First-principles data

- WMoGa (I4mm): DFT (PBEsol) C13 163.7 GPa, C33 340.8 GPa, C44 91.15 GPa, isotropically averaged Drude plasma energy 4.986 eV, in-plane Drude plasma frequency 4.561 eV, ωp ∥ c 5.743 eV
- HfTi2SnC4 (P3m1, #156): DFT (PBEsol) (remark: without LO-TO splitting) maximum zone-center phonon frequency (no LO-TO splitting) 691 cm⁻¹
- SrAlGaPo4 (I222): PET-MAD-S 1.6 (machine-learned potential) vt (polycrystal) 1.418 km s⁻¹, Debye temperature from elastic constants 142.4 K
- InGaS2 (R3m), -0.5% uniaxial strain along [0001]: HSE12 computed lowest direct bandgap 2.281 eV
- K4Li4SeS3 (I4mm, #107): DFT (PBEsol) B0 29 GPa
- Si (Ia-3, #206), (001) in-plane biaxial strain of -2.4%, no out-of-plane cell relaxation: B1WC strain energy per atom 17.32 meV per atom, average in-plane stress (tensile positive) -6.590 GPa
- GaAuBi2 (R3m, #160), pressure: 1.5 GPa: DFT (PBEsol) average DOS within approximately ±0.2 eV of the Fermi level 0.508 states/eV per atom, mean Fermi speed 6.291 10⁵ m/s
- AgBa2TlI6 (R3, #146): r2SCAN meta-GGA (remark: doubtful) electron effective mass m* 0.81 m₀
- IrPd2Zn (I4/mmm, #139): TM computed bandgap 0.00 eV
- HfZrMoIr (F-43m, #216): BEEF-vdW (remark: without LO-TO splitting) maximum zone-center phonon frequency (no LO-TO splitting) 194 cm⁻¹
- Sc2Zr2BiSb (I4mm, #107): r2SCAN meta-GGA (remark: without LO-TO splitting) maximum zone-center phonon frequency (no LO-TO splitting) 228 cm⁻¹
- ZnAl2O4 spinel, uniaxial [111] strain of -0.75%: DD-PBE0 computed bandgap 7.35 eV
- Ca2AgIn (Fm-3m): HSE06 hybrid DFT frequency of the lowest Γ-point optical mode (negative values denote imaginary frequencies) 50.93 cm⁻¹
- ScRuNiSn (F-43m): HSE06 hybrid DFT computed bandgap 0.00 eV
- TaWSi2C4 (P3m1, #156): MACE-MPA-0 (machine-learned potential) cell volume per atom 11.9 Å³/atom
- La2AgC (R-3m, #166): r2SCAN+SOC cell volume per atom 24.8 Å³/atom
- Sn3Se4Te2 (P-3m1, #164): rVV10 average DOS within approximately ±0.2 eV of the Fermi level 0.386 states/eV per atom, isotropic shear modulus μ (Hill approximation) 10.11 GPa, Hill-averaged Young's modulus 26.76 GPa, C11 63.02 GPa, C12 24.01 GPa, C13 22.33 GPa
- CuNiO2 (Pmmm): DFT (PBEsol) magnetization M 0.00 μB per atom
- LiRuF6 (P312, #149), (0001)-plane biaxial strain: +2.4%: DFT-LDA computed bandgap 0.81 eV
- CsMg4P3 (P4/mmm): r2SCAN meta-GGA hole effective mass (harmonic mean over directions) 1.179 m₀
- TiTa2Mn3 (P4/mmm, #123): DFT (PBEsol) vt (polycrystal) 2.890 km s⁻¹, Debye temperature from elastic constants 404.4 K
- CuAlTe2 (Pm, #6), pressure: 0.5 GPa: r2SCAN+D3(BJ) (remark: doubtful) maximum first-shell Al–neighbour separation r_max 2.774 angstrom
- CuIrSiS4 (Imma, #74): DFT (PBEsol) cell volume per atom 16.3 Å³/atom
- Rb2KIrBr6 (Fm-3m): MS-PBEl cell volume per atom 36.8 Å³/atom